First-principles data

ferroelectric orthorhombic HfO2, complex of an yttrium-on-hafnium substitution and a strontium-on-hafnium substitution (YHf–SrHf), charge 0, spin 1/2, about C1 symmetry, nucleus: Sr with 8 O at 2.33 to 2.86 Å, part of the defect, 2.47 Å from the atom with the most spin / DFT-HSE06 (remark: a lower, rearranged state exists; the electron may be partly the host's own) / ⁸⁷Sr QCC (eQV_zz/h) -87.4 MHz / electric field gradient asymmetry parameter 0.73 / Voronoi spin population of the atom 0.000 electrons / local s-channel spin population (PAW-sphere projection) -0.001 electrons / p-projected spin magnetization within the atom's PAW sphere 0.001 electrons / integrated d spin density inside the atomic PAW sphere -0.001 electrons